{"compound": "Ir", "space_group": "Fm-3m", "system": "in shear on (110) along [1-10], other stresses relaxed", "method": "DFT-r2SCAN", "remark": "past the first instability in r2SCAN", "min. phonon freq. (14% shear strain, small-supercell q-points, excl. Γ acoustic modes, imaginary if < 0) [THz]": -0.95, "min. phonon freq. (24.5% shear strain, small-supercell q-points, excl. Γ acoustic modes, imaginary if < 0) [THz]": -3.72}
{"compound": "low-density a-InGaZnO₄ (ρ = 5.24 g/cm³)", "system": "Ga atom (bonded to 4 O; 2.99 Å from the defect) at interstitial H (charge -1; as H on metal; nearest metals Ga at 1.6 Å, Zn at 1.8 Å, Ga at 3.0 Å, Zn at 3.2 Å and Ga at 3.3 Å)", "method": "HSE06 on r2SCAN geometries", "remark": "such values missed their lab check; a learned potential made the glass; usually not the lowest form at this charge", "⁷¹Ga QCC (C_Q) [MHz]": 19.9}
{"compound": "Si(100)-(2×1), with one OH and one H on each dimer, and every OH on the same side of the row", "system": "band of the antisymmetric C-H stretch of CH3 bonded to N (the higher in wavenumber of 2 such; 2 modes per cell) at the reacting site after the step O-H* + Hf(NEtMe)4 → O-Hf(NEtMe)3* + HNEtMe, 1.2 nm² cell", "method": "rev-vdW-DF2", "remark": "the product may have lower forms", "intensity-weighted centroid of the harmonic frequencies [1/cm]": 2973}
{"compound": "Mo(110)-(2×1) with 0.5 ML of O in threefold hollow sites", "system": "surface O atom (bonded to 3 Mo, and to Ga of the adsorbate; 0.2 Å above the adsorbate-free surface's top heavy atom; one of 2 alike) beside reacted GaEt3 (split into C4H10Ga (on O) and C2H5 (on Mo)), coverage 0.89 per nm²", "method": "r2SCAN on r2SCAN+rVV10 geometries", "remark": "other products may be lower", "O Bader charge (ground state) [e]": -1.21, "Bader charge on O in the core-hole state, including the charge of the hole [e]": -0.81, "max–min spread in initial-state O 1s chemical shifts among like atoms [eV]": 0.14}
{"compound": "interstitial O in amorphous In-Ga-Zn-O with an In:Ga:Zn atomic ratio of 2:1:1", "system": "at a site where it rests at charge 0 as a peroxide ion, with O bonded to In at 2.25 Å, In at 2.30 Å, In at 2.63 Å, and O bonded to In at 2.18 Å, In at 2.29 Å, In at 2.30 Å", "method": "DFT-HSE06", "remark": "a learned potential made the glass; not checked against measurements, and a related check on crystals missed; a single hole may be bound too weakly; one site in one model; includes a lasting rearrangement of the glass", "(0/1−) level's depth below the conduction band minimum [eV]": 0.45, "(1−/2−) level's depth below the conduction band minimum [eV]": 1.60, "(0/1−) level relative to the valence band maximum [eV]": 1.80, "(1−/2−) level relative to the valence band maximum [eV]": 0.64}
{"compound": "the reactant complex of the gas-phase reaction Al(CH3)3 + SiF(OH)(OSiH3)2 → Al(OSiF(OSiH3)2)(CH3)2 + CH4", "system": "singlet; second reactant: a molecular model of a silanol beside a fluoride; surface modeled: silica", "method": "ωB97M-V//ωB97X-D3(BJ)", "remark": "not checked against measurements", "enthalpy relative to the separated reactants at 298 K [kJ/mol]": -70.3}
{"compound": "one Mg atom on free-standing monolayer 1T-HfS2 with two S vacancies, one in each face and as close as they can be", "method": "RPBE on r2SCAN+rVV10 geometries", "remark": "the same calculation in r2SCAN+rVV10 missed its lab check", "E_sheet + E_free atom − E_sheet+atom at the most stable site [eV]": 1.08, "penetration transition-state energy vs. free atom [eV]": 0.99, "lowest-energy-site energy with respect to an adatom on the pristine monolayer [eV]": -0.13, "energy relative to an adatom on the pristine sheet at the transition state for passing through [eV]": 1.94}
{"compound": "free-standing (001) slab of polar orthorhombic (Pca21) ZrO₂ with 2 cation layers", "system": "polar axis c, bare, faces named by its polarization as cut", "method": "r2SCAN+rVV10", "remark": "not checked against measurements; the film left that phase as it relaxed, and what it became depends on the search", "layer-averaged cation Bader charge (cation layer 1, numbered from the positive face of the polarisation) [e]": 2.60, "layer-averaged cation Bader charge (cation layer 2, numbered from the positive face of the polarisation) [e]": 2.60}
{"compound": "gas-phase reaction PCl2(NHtBu) → PCl2 + NHtBu", "method": "CCSD(T)//PBE0-D3(BJ)", "remark": "not checked against measurements", "bond strength as the dissociation enthalpy at T = 298 K [kJ/mol]": 321.3}
{"compound": "anatase TiO₂", "system": "vacancy on the titanium sublattice (V_Ti), charge -1, spin 1/2, about Cs symmetry, nucleus: Ti with 6 O at 1.80 to 2.23 Å, 3.18 Å from the atom with the most spin", "method": "DFT-HSE06", "remark": "this charge is never the stable one; the state is in doubt", "smallest-magnitude principal value of the ⁴⁷Ti hyperfine tensor [MHz]": 1.04, "intermediate-magnitude principal value of the ⁴⁷Ti hyperfine tensor [MHz]": 1.18, "⁴⁷Ti principal hyperfine coupling constant (largest in magnitude) [MHz]": 1.19, "core contribution to A_iso(⁴⁷Ti) [MHz]": -0.21}
{"compound": "clean (0001) surface of ruthenium", "system": "RuO4 adsorbed on a full inhibitor layer of trimethoxy(propyl)silane (bound by Si(nPr)(OMe)3 → SiC6H15O3* + ½ H2; 1.9 per nm²), less one molecule per cell,, 1.57 nm² cell", "method": "r2SCAN+rVV10", "shortest distance from the molecule's O to the surface's Ru [Å]": 1.95, "z(Ru, precursor) − z(top heavy atom, undisturbed layer) [Å]": -2.5, "adsorbate net charge from Bader analysis [e]": -1.53}
{"compound": "the gas-phase reaction Cu(thd)2 + HF → CuF(thd) + Hthd", "system": "thd: 2,2,6,6-tetramethyl-3,5-heptanedionato", "method": "ωB97M-V//PBE0-D3(BJ)", "remark": "not checked against measurements", "enthalpy of reaction at 298 K [kJ/mol]": 74.6, "Gibbs free energy of reaction at 298 K and 1 bar [kJ/mol]": 53, "Gibbs free energy of reaction at 500 K and 1 bar [kJ/mol]": 37, "Gibbs free energy of reaction at 700 K and 1 bar [kJ/mol]": 22}
{"compound": "homogeneous gas reaction NbF₅ + SiH₃ → NbF₄ + SiH₃F (abstraction route)", "method": "transition-state theory with Eckart tunneling on PW6B95-D3(BJ)//ωB97X-D3(BJ)", "remark": "not checked against measurements; overstated, as the saddle lies below the reactants", "log10 k_HPL at 100 °C (k in cm³/molecule/s)": -12.7, "log10 k_HPL at 200 °C (k in cm³/molecule/s)": -12.8, "log10 k_HPL at 300 °C (k in cm³/molecule/s)": -12.8, "log10 k_HPL at 400 °C (k in cm³/molecule/s)": -12.8}
{"compound": "gas-phase dissociative ionization e⁻ + Ni(CO)3(NCMe) → Ni(CO)2(NCMe)⁺ + CO + 2 e⁻", "system": "NCMe: acetonitrile", "method": "PBE0-D3(BJ)//ωB97X-D3(BJ)", "remark": "not checked against measurements; the double hybrid and the other functionals disagree", "thermochemical threshold at 0 K [eV]": 7.47}
{"compound": "amorphous ternary oxide containing indium and gallium in a mole ratio of 1 to 2", "system": "In atom (neighbours O at 2.04, 2.10, 2.17, 2.26, 2.37 and 2.41 Å; nearest metal Ga at 2.96 Å; 5.94 Å from the defect) at an O vacancy holding one H (charge 0; as H on metal; the missing O was bonded to 2 In and 1 Ga; nearest metals Ga at 1.8 Å, In at 2.2 Å, In at 2.3 Å, Ga at 3.0 Å and Ga at 3.4 Å)", "method": "DFT-r2SCAN", "remark": "not checked against measurements; a learned potential made the glass; this method's Ga and In couplings were 30 to 70% too small in two measured radicals; the isotropic part lacks core polarization; this form is never the stable one in HSE06", "isotropic hyperfine interaction with the indium-115 nucleus [MHz]": 64.9, "A_min(¹¹⁵In) (hyperfine principal value of smallest magnitude) [MHz]": 63.5, "middle eigenvalue of the In-115 hyperfine matrix (ordered by magnitude) [MHz]": 63.7, "principal ¹¹⁵In hyperfine coupling constant of greatest magnitude [MHz]": 67.6}
{"compound": "amorphous ternary oxide containing gallium and zinc in a mole ratio of 1 to 2", "system": "Zn atom (neighbours O at 1.93, 1.95 and 1.96 Å; H at 1.68 Å; nearest metal Zn at 2.89 Å; 1.68 Å from the defect) at interstitial H (charge 0; as H on metal; nearest metals Zn at 1.7 Å, Zn at 1.9 Å, Ga at 2.9 Å, Zn at 3.6 Å and Ga at 3.7 Å)", "method": "DFT-r2SCAN", "remark": "a learned potential made the glass; the structure isn't a minimum in HSE06; the isotropic part lacks core polarization; this form is never the stable one in HSE06", "isotropic ⁶⁷Zn hyperfine coupling constant [MHz]": -53.1, "zinc-67 principal hyperfine parameter A of smallest magnitude [MHz]": -36.7, "⁶⁷Zn hyperfine tensor eigenvalue of second-largest magnitude [MHz]": -48.7, "⁶⁷Zn hyperfine coupling A_zz (largest-magnitude principal value) [MHz]": -74.0}
{"compound": "clean (110) face of InAs", "system": "reaction Mg (adatom) + In (top layer) → Mg (top layer) + In (adatom) (an adatom's exchange into the top layer), 1.57 nm² cell", "method": "r2SCAN+rVV10", "ΔZPE‡ [eV]": -0.01, "zero-point correction to ΔE_rxn [eV]": 0.00}
{"compound": "YAuIn", "space_group": "P6̄2m", "system": "r2SCAN structure", "method": "LAK + Boltzmann transport with a constant mean free path", "remark": "the same calculation in r2SCAN missed its lab check; so anisotropic that a polycrystal's value can lie far from the mean", "apparent carrier density 1/(e·abs(⟨R_H⟩)) at 295 K [×10²² cm⁻³]": 0.337}
{"compound": "surface reaction cyclo[CH(SiI₂)CHCHCHCH]* → cyclo[CH(SiI)CHCHCHCH]* + I* over the Si-terminated (110) plane of Mo₃Si", "method": "RPBE//rev-vdW-DF2", "E_TS − E_IS, with the adsorbed reactant as initial state [eV]": 0.23}
{"compound": "single oxygen vacancy co-decorated with H and F near the amorphous Al₂O₃/amorphous InGaZnO₄ heterointerface", "system": "0.6 Å into the amorphous Al2O3 from interface 1", "method": "DFT-HSE06", "remark": "one site in one model; shallow levels aren't counted", "lowest-formation-energy charge state across the whole amorphous InGaZnO₄ band gap [e]": 2}
{"compound": "gas-phase EI fragmentation pathway MoClBr₄ + e⁻ → MoBr₄ + Cl⁺ + 2e⁻", "method": "CCSD(T)//ωB97X-D3(BJ)", "remark": "not checked against measurements; some of this molecule's thresholds have a large triples correction", "thermochemical threshold at 0 K [eV]": 14.75}
{"compound": "amorphous SiO2 with 4.1 OH per nm²", "system": "reaction O-[C4H12NSi]* + Hf(NMe2)4 → O-Hf(NMe2)3* + [C4H12NSi]NMe2 (Hf(NMe2)4 = tetrakis(dimethylamido)hafnium) at a full inhibitor layer of bis(dimethylamino)dimethylsilane (bound by SiMe2(NMe2)2 + H* → SiC4H12N* + C2H7N; 2.1 per nm²), 1.45 nm² cell, gas at 10 Pa", "method": "transition-state theory on HSE06-D3(BJ)//r2SCAN+rVV10", "remark": "not checked against measurements; one patch of a glass that a learned potential made; the slab has a lower form; with estimated vibrations", "decadic logarithm of the rate coefficient in s⁻¹ for reaction out of the adsorbed state at 250 °C": -10.2}
{"compound": "methylated silica glass (SiCOH) with three Si atoms per methyl group (simulation cell Si₃₀C₁₀O₅₅H₃₀)", "system": "reaction Si-CH3 + H2 → Si-H + CH4 of one molecule with one Si-CH3 bond, at one 1.84 Å bond picked for a low transition state, with the attacked Si bonded to 3 O and 1 C, and the leaving C to 3 H and 1 Si at angles of 109°, 110° and 115° to the bond", "method": "rev-vdW-DF2 on r2SCAN+rVV10 geometries", "remark": "not checked against measurements; the glass is a bond-switching model", "E(pre-reaction complex) − E(empty glass) − E(free molecule) [eV]": -0.09}
{"compound": "La substituting for Hf at the 180° domain wall on (100) in ferroelectric orthorhombic (Pca2_1) HfO₂", "system": "with the tetragonal pattern reversed and the polar layers in register, charge -1, defect at (0, 0, 0) of the non-polar parent's cell, one defect per 51 Å² of wall, wall moving with oxygen crossing the cation plane", "method": "HSE06 on r2SCAN+rVV10 geometries", "remark": "not checked against measurements; uncorrected for its images' field, which can attract the wall", "migration barrier for the domain-wall step through the defect, easier direction [eV]": 0.060, "E_b (wall step through the defect, harder direction) [eV]": 0.365, "overall migration barrier of the domain wall past the defect in the easier direction [eV]": 0.538, "overall barrier to wall passage through the defect, higher-barrier direction [eV]": 0.589}